First-principles data

Task: estimate the isotropic Eliashberg theory in PBEsol result for NaZnSb (P4/nmm).
Answer: isotropic Eliashberg Tc 1.3 K